First-principles data

[DD-r2SCANH] rutile SnO2 (P42/mnm): computed widest DOS gap near the Fermi level E_F = 3.711 eV, computed E_LUMO − E_HOMO = 3.711 eV [lab value: band gap 3.6 eV (n-type)]
[WC] ordered TiPtGe0.25Si0.75 (I-42m): computed widest DOS gap near the Fermi level E_F = 0.877 eV, computed E_LUMO − E_HOMO = 0.877 eV
[DD-RSH-CAM] yttrium lutetium tantalum oxide YLu2TaO7 (Cmcm), neutral yttrium monovacancy, 44-atom cell: computed widest DOS gap near the Fermi level E_F = 2.837 eV, computed E_LUMO − E_HOMO = 0.000 eV, M_tot per cell = 3 μ_B, maximum site-projected spin moment = 0.859 μ_B
[DD-RSH-CAM] double perovskite Sr2CoNbO6 (Fm-3m), arsenic-on-oxygen substitution, 1 in 24 (remark: doubtful): computed widest DOS gap near the Fermi level E_F = 2.071 eV
[DD-RSH-CAM] ordered GaTe0.125Se0.5S0.375 (P3m1): computed widest DOS gap near the Fermi level E_F = 1.396 eV, computed E_LUMO − E_HOMO = 1.396 eV
[hybrid DFT (HSE06)] Tl2PbHfSe4 (C2/c): computed widest DOS gap near the Fermi level E_F = 1.102 eV, computed E_LUMO − E_HOMO = 1.102 eV
[HSE06+D3(BJ)] anorpiment (As2S3) (P-1), Sb substituting for S (site 5 of 6), 1 in 24: computed widest DOS gap near the Fermi level E_F = 1.363 eV, computed E_LUMO − E_HOMO = 1.363 eV, M_tot per cell = 1 μ_B, maximum site-projected spin moment = 0.394 μ_B [lab value: undoped As2S3 (amorphous): optical gap 2.4 eV (298 K, Tauc gap, approximate, optical absorption)]
[HSE12s+SOC] stannite-type Cu2ZnGeS4: computed widest DOS gap near the Fermi level E_F = 1.984 eV, computed E_LUMO − E_HOMO = 1.984 eV [lab value: band gap 2.25 eV (stannite, 300 K, direct)]
[DD-RSH-CAM] Cd2Zn2S3Se (P2) (remark: doubtful: the k-mesh, or the interpolation on it, may be too coarse): computed widest DOS gap near the Fermi level E_F = 2.906 eV, computed E_LUMO − E_HOMO = 2.906 eV
[PBE0-1/3] HgZn7S6Se2 (P3m1), neutral Se vacancy (site 2 of 2), 48-atom cell: computed widest DOS gap near the Fermi level E_F = 3.240 eV, computed E_LUMO − E_HOMO = 3.240 eV
[hybrid DFT (HSE06)] Y2InAlN4 (Pm), Pb substituting for Al, 1 in 4: computed widest DOS gap near the Fermi level E_F = 0.562 eV, computed E_LUMO − E_HOMO = 0.369 eV, M_tot per cell = 1 μ_B, maximum site-projected spin moment = 0.264 μ_B
[hybrid DFT (HSE06)] TiSiC2 (R3m), hafnium-on-titanium substitution (site 2 of 2), 1 in 8: computed widest DOS gap near the Fermi level E_F = 1.730 eV, computed E_LUMO − E_HOMO = 1.730 eV